compound & symmetry & theory & result \\
\hline
Sr2CrCl6 & P21/c & r2SCAN+U+rVV10 & magnetization 0.21 T \\
La3Rh2Cu2Ge2Si2 & Immm & r²SCAN & plasma energy ħω_p 3.19 eV; RMS Fermi velocity 3.84 ×10⁵ m/s; ρ$_{0}$ × λ 19.5 ×10⁻¹⁶ Ω m²; minimum unscreened plasma frequency 3.11 eV; ω$_{p}$,max 3.24 eV; ρλ along the most favorable axis 17.9 ×10⁻¹⁶ Ω m² \\
intermetallic LaAu$_{2}$Sn$_{2}$ & P2$_{1}$/m, no. 11 & r²SCAN & Bader volume averaged over La sites 24.3 Å³; Bader volume averaged over Au sites 26.1 Å³; Bader volume averaged over Sn sites 23.0 Å³ \\
alpha-hafnium nitride bromide & - & r2SCAN+rVV10 & compression modulus 46 GPa \\
nickel ruthenium germanide Ni$_{3}$RuGe$_{2}$ & Pmc2$_{1}$, no. 26 & r²SCAN & interband contribution to ε$_{2}$ at 0.5 eV 71; interband contribution to ε$_{2}$ at 0.75 eV 55; interband contribution to ε$_{2}$ at 1 eV 40; interband contribution to ε$_{2}$ at 1.25 eV 35; interband contribution to ε$_{2}$ at 1.5 eV 28; interband contribution to ε$_{2}$ at 2 eV 22 \\
intermetallic Y$_{4}$Ni$_{3}$Zn & Pmm2, no. 25 & r²SCAN & interband contribution to ε$_{2}$ at 0.5 eV 72; interband contribution to ε$_{2}$ at 0.75 eV 52; interband contribution to ε$_{2}$ at 1 eV 39; interband contribution to ε$_{2}$ at 1.25 eV 30; interband contribution to ε$_{2}$ at 1.5 eV 23; interband contribution to ε$_{2}$ at 2 eV 17 \\
rubidium palladium rhodium sulfide Rb$_{2}$PdRh$_{2}$S$_{4}$ & Fmmm, no. 69 & r²SCAN & separation of the two highest valence bands in the VBM spin channel 0.01 eV \\
C$_{16}$H$_{17}$NO$_{2}$ & P-1, no. 2 & r2SCAN+rVV10 shifted to the HSE06 gap & direct optical absorption onset E$_{onset}$ at 1 μm⁻¹ 3.89 eV; computed absorption edge offset above E$_{g}$ 0.06 eV; direct optical absorption onset E$_{onset}$ at 10 μm⁻¹ 3.99 eV; direct-transition absorption coefficient α(589 nm) 0.00 per μm; photovoltaic efficiency limit of a 0.5 μm film from direct optical transitions 0.1 % \\
intermetallic Pd$_{4}$Pt & R-3m, no. 166 & r²SCAN & bare conduction-electron plasma energy E$_{p}$ 7.08 eV; minimum principal-axis bare plasma energy ħω_p,min 6.50 eV; plasmonic quality factor −ε$_{1}$/ε$_{2}$ at 633 nm 1.0; α$_{s}$ (opaque sample) 23 %; luminous transmittance of a 10 nm thick film 21 %; hyperbolic bandwidth 0.00 eV \\
CoSnTeO$_{6}$ & P-31c, no. 163 & r2SCAN+U & ratio of bulk modulus to shear modulus 2.23; compressional wave velocity 5.95 km s⁻¹; transverse wave speed c$_{T}$ 3.15 km s⁻¹; average sound velocity 3.52 km s⁻¹; Debye characteristic temperature 463 K; minimum lattice thermal conductivity κ$_{min}$ 1.3 W/mK \\
C$_{10}$H$_{9}$AgF$_{3}$N$_{3}$O$_{3}$S & P-1, no. 2 & HSE06 & computed smallest valence-to-conduction band separation at the same k-point 4.78 eV; computed E$_{gap}$ with SO coupling 4.74 eV \\
ordered Mg$_{0.5}$Zn$_{0.5}$Te & P-4m2, no. 115 & r2SCAN+rVV10 shifted to the HSE06 gap & n$_{o}$(589 nm) 2.69; refractive index along the c axis at 589 nm 2.68 \\
CaIrZnAl & Cmc21 & r²SCAN & formation energy -0.6 eV/atom \\
CaLaAuSi3 & Fmmm & r²SCAN & density of states at the Fermi energy 0.44 per eV per atom \\
intermetallic SrRhSn$_{2}$ & Cmcm, no. 63 & r²SCAN & elastic stiffness C11 98.2 GPa; elastic stiffness C12 53.1 GPa; elastic stiffness C13 36.4 GPa; elastic stiffness C22 119 GPa; elastic stiffness C23 70.8 GPa; elastic stiffness C33 111 GPa \\
silver cadmium ruthenium oxide Ag$_{3}$Cd$_{2}$RuO$_{6}$ & C2/m, no. 12 & HSE06 & computed bandgap energy 1.7 eV \\
strontium titanium oxide Sr$_{2}$Ti$_{6}$O$_{13}$ & C2/m, no. 12 & r2SCAN+U & slope of ln(magnetic moment) vs. ln(volume) 1.82; bulk modulus 126 GPa \\
intermetallic Zr$_{4}$ZnGa & I422, no. 97 & r²SCAN & reflectance (λ = 450 nm) 59 %; reflectance (λ = 550 nm) 58 %; reflectance (λ = 633 nm) 56 %; reflectance (λ = 650 nm) 56 % \\
rubidium nickel palladium fluoride Rb$_{2}$NiPd$_{3}$F$_{12}$ & C2, no. 5 & r2SCAN+U & hole effective mass along b 1.1 m_e; hole effective mass at 9° from the normal to the ab plane 17 m_e \\
gold tin arsenide AuSn$_{4}$As$_{2}$ & P-1, no. 2 & r2SCAN+rVV10 & PDOS(E$_{F}$) of gold 5d orbitals per eV per atom of Au 0.088; PDOS(E$_{F}$) of tin 5s orbitals per eV per atom of Sn 0.094; PDOS(E$_{F}$) of tin 5p orbitals per eV per atom of Sn 0.37; PDOS(E$_{F}$) of arsenic 4s orbitals per eV per atom of As 0.043; PDOS(E$_{F}$) of arsenic 4p orbitals per eV per atom of As 0.27 \\
hexagonal Co6Ge6Ho & P6/mmm, hexagonal & r²SCAN & real part of the dielectric function at 633 nm 6.7; ε$_{2}$ at 633 nm 16 \\
Cu$_{2}$CdSnTe$_{3}$S & Cm, no. 8 & r2SCAN+rVV10 & ratio of bulk modulus to shear modulus 2.66; compressional wave velocity 3.79 km s⁻¹; transverse wave speed c$_{T}$ 1.90 km s⁻¹; average sound velocity 2.13 km s⁻¹; Debye characteristic temperature 210 K; minimum lattice thermal conductivity κ$_{min}$ 0.47 W/mK \\
intermetallic LaAu$_{3}$Ga$_{7}$ & R-3c, no. 167 & r²SCAN & average Bader charge of La 1.55 e; average Bader charge of Au -1.17 e; average Bader charge of Ga 0.28 e \\
intermetallic Sr$_{3}$Mg$_{2}$In$_{4}$ & C2/m, no. 12 & r²SCAN & Bader volume averaged over Sr sites 22.3 Å³; Bader volume averaged over Mg sites 11.9 Å³; Bader volume averaged over In sites 47.2 Å³ \\
ordered SnSe$_{1.5}$S$_{0.5}$ & R-3m, no. 166 & r2SCAN+rVV10 & electron effective mass in the ab plane 0.32 m_e; m$_{e}$* along c 0.51 m_e \\
BaTe$_{4}$O$_{9}$ & C2/c, no. 15 & r²SCAN & shortest Te–O bond length 1.83 angstrom; shortest Ba–O bond length 2.66 angstrom \\
MgAlF5·2H2O & Imma & r²SCAN & conduction-band effective mass along a 0.53 m_e; m$_{e}$* along c 0.56 m_e; conduction-band effective mass along b 0.58 m_e \\
neodymium magnesium tin oxide Nd$_{2}$MgSnO$_{6}$ & P2$_{1}$/c, no. 14 & r²SCAN & modulus of rigidity (G) 79.5 GPa; E 204 GPa; negative ratio of transverse to axial strain 0.28; volumetric mass density 6.92 g cm⁻³; bulk modulus 156 GPa; universal elastic anisotropy index 0.14 \\
CaYMo2O6 & Pm & r2SCAN+U & volume 12 Å³/atom \\
HfZr2Pt & Imm2 & r²SCAN & Bader volume averaged over Hf sites 18.9 Å³; Bader volume averaged over Zr sites 17.0 Å³; Bader volume averaged over Pt sites 27.7 Å³ \\
Sr3Rh3Zn & Cmcm & r²SCAN & average Bader charge of Sr 1.26 e; average Bader charge of Rh -1.23 e; average Bader charge of Zn -0.09 e \\
neptunium plutonium oxide Np$_{2}$PuO$_{6}$ & Immm, no. 71 & r²SCAN & hole effective mass along b 29 m_e; hole effective mass along the c axis 43 m_e \\